Formula	Case	Theory	Remark	Activation free energy at 25 °C (largest rise from the reactants or any earlier minimum) [kJ/mol]
the aqueous cleavage of the Zr-O bond of ZrF3-OSi(OH)3 (a cluster model of a silicate of Zr) by HF2⁻	3 further explicit waters, etchant at 1 mol/L, an alternative to the lowest path found, a path on which the metal first binds the new group	PBE0-D3(BJ)/SMD//B3LYP-D4	this method missed its lab check; the metal has fewer neighbors than in many solids, so may react far more easily than its film; the metal may hold too few waters; ωB97M-V's barriers on metals are below measured ones; forms with a further bridge, which can be much lower, were left out	42.8